DFT results

CuPt2Hf (Pmmn, No. 59) by PBEsol => cell volume per atom 15.2 Å³ per atom